Simulation summary

Within DFT (LDA), C30H36Br2N2O4 (P-1, no. 2) is found to have a mean electron effective mass of 3.20 electron masses.

Within r²SCAN+D3(BJ), CN6O (Pnma, no. 62) ((001) plane strained biaxially by +2.25%, remaining dimensions unchanged) (remark: doubtful: two programs disagree under rev-vdW-DF2) is found to have a mean electron effective mass of 3.34 electron masses.

Sr2TaNO3 (Immm, no. 71) was studied in DFT-r2SCAN (remark: doubtful), where its mean electron effective mass equals 0.28 electron masses.

Within DFT-PBEsol, GaAlAs2 (P-4m2) (+5.4% shear strain between [100] and [001]) is found to have a mean electron effective mass of 0.07 electron masses.

Yb2O2S (P-3m1, no. 164) (P = 3 GPa) was studied in r²SCAN-L (remark: doubtful), where its mean electron effective mass equals 0.68 electron masses.

Within DFT-HSE06, ZnSiO3 (R-3c, no. 167) is found to have a mean electron effective mass of 0.34 electron masses.

TiGeO4 (Cm, no. 8) was studied in LDA+U (remark: doubtful), where its mean electron effective mass equals 2.40 electron masses.

Within rSCAN, Sc2Sb4O8BrCl (I4/mmm) is found to have a mean electron effective mass of 0.27 electron masses.

Within DFT-HSE06, HgMg4Se2Te3 (R3m, no. 160) is found to have a mean electron effective mass of 0.15 electron masses.

ZnS (P3m1) (-0.8% biaxial strain in the (11-20) plane) was studied in DFT-r2SCAN, where its mean electron effective mass equals 0.20 electron masses. Experiment gives unstrained ZnS (phase not stated) an electron mass of 0.27 m_e.

Within DFT (LDA), CsMg2Zn2As3 (Pmmm) is found to have a mean electron effective mass of 0.11 electron masses.

Within r²SCAN+rVV10, PoBiBr (P3m1, no. 156) (uniaxial [11-20] strain of +1%) is found to have a mean electron effective mass of 0.13 electron masses.

GeSe2 (P3121) was studied in DFT-PBEsol, where its mean electron effective mass equals 0.47 electron masses.

Within r²SCAN+D3(BJ), Hf2ZrSn2Se10 (P-3m1, no. 164) is found to have a mean electron effective mass of 0.44 electron masses.

Ba2LaTaO6 (R-3, no. 148) (uniaxial [1-100] strain of +1.5%) was studied in BEEF-vdW (remark: doubtful), where its mean electron effective mass equals 0.87 electron masses.

Within LAK, SrCaPd2O6 (Amm2, no. 38) (remark: doubtful) is found to have a mean electron effective mass of 1.22 electron masses.

Within DFT-r2SCAN, orthorhombic inverse perovskite Sr3SiO is found to have a mean electron effective mass of 0.19 electron masses.

TiS2Br2 (C2/m, no. 12) was studied in rev-vdW-DF2 (remark: doubtful), where its mean electron effective mass equals 1.87 electron masses.

cubic perovskite RbTaO3 was studied in DFT-PBEsol, where its mean electron effective mass equals 0.38 electron masses.

Cs2La2TeSe3 (P3m1, no. 156) ((11-20) plane strained biaxially by +3%, remaining dimensions unchanged) was studied in DFT-r2SCAN (remark: doubtful), where its mean electron effective mass equals 0.65 electron masses.

CrGe2 (P6222, no. 180) was studied in AM05 (remark: doubtful: the gap is so narrow that the bands may be inverted), where its mean electron effective mass equals 3.11 electron masses.

Within DFT-r2SCAN, PbAg2C2O6 (P-3, no. 147) is found to have a mean electron effective mass of 1.26 electron masses.

Ga3AlPAs3 (P3m1, no. 156) (under biaxial strain of +1% in the (10-10) plane) was studied in r²SCAN+D3(BJ), where its mean electron effective mass equals 0.14 electron masses.

Within rVV10, C4H12CdI2N4S4 (Fdd2, no. 43) is found to have a mean electron effective mass of 2.04 electron masses.

Within DFT-HSE06, RaAs2O6 (P-31m) is found to have a mean electron effective mass of 0.40 electron masses.

Mg2GeSiN4 (I-42m, no. 121) was studied in DFT-PBEsol, where its mean electron effective mass equals 0.29 electron masses.

Within r²SCAN+D3(BJ), Bi2AsSe2 (C2/m, no. 12) (remark: doubtful: the gap is so narrow that the bands may be inverted) is found to have a mean electron effective mass of 0.16 electron masses.

Within DFT-r2SCAN, Cu2NbVO6 (R3) is found to have a mean electron effective mass of 2.16 electron masses.

Mg2Hg3S5 (I-4m2, no. 119) was studied in PBEsol+D3(BJ) (remark: doubtful: it relaxed to a cell whose proportions differ from the given one's by over 8%), where its mean electron effective mass equals 0.12 electron masses.

Within DFT-HSE06, Nb4Ir4Ga2BiSb (I-4, no. 82) (strained +2.25% in shear between [110] and [001]) (remark: doubtful) is found to have a mean electron effective mass of 0.28 electron masses.

AgAsF4 (P4/mmm) was studied in vdW-DF-C09, where its mean electron effective mass equals 0.47 electron masses.

Within HSE06+D3, C7H5NO5 (P-1, no. 2) (under biaxial strain of +1.6% in the (100) plane) is found to have a mean electron effective mass of 3.50 electron masses.